Simulation summary

Formula & Space group & Method & Remark & Result \\
\hline
tetragonal BeCu$_{2}$SnTe$_{4}$ & I$\bar{4}$2m & PET-OMat-S (machine-learned potential) & without LO-TO splitting & highest optical phonon frequency at Γ 453 cm^-1 \\
hexagonal Os$_{2}$N & P6$_{3}$/mmc & PBEsol & - & density of states N(E) averaged over approximately E$_{F}$ ± 0.2 eV 0.647 states/eV per atom \\
cubic Ta$_{3}$Pt & Pm$\bar{3}$n & EAM (force field) & - & Poisson's ratio (Hill) 0.368; v$_{L}$ (polycrystal) 3.808 km/s; transverse elastic wave velocity in the polycrystal 1.739 km/s; elastic Debye temperature θ$_{D}$ 222.2 K \\
Be2Mg2STe3 & P-4m2 & PBEsol+D3 & - & formation energy -0.61 eV atom⁻¹ \\
tetragonal HfZrRu$_{2}$Sb$_{2}$ & P$\bar{4}$m2 & vdW-DF3-opt1 & - & average volume per atom 20.6 Å3/atom \\
hexagonal RbCsIn$_{2}$Se$_{4}$ & P$\bar{6}$m2 & PBEsol & - & electron band mass 0.14 m₀ \\
hexagonal La$_{2}$PtPdP$_{2}$ & P$\bar{6}$m2 & LDA (VWN) & - & density of states N(E) averaged over approximately E$_{F}$ ± 0.2 eV 0.353 states/eV per atom \\
trigonal LaZrNi$_{2}$Ge$_{2}$ & P$\bar{3}$m1 & PBEsol & - & K$_{0}$ 119 GPa \\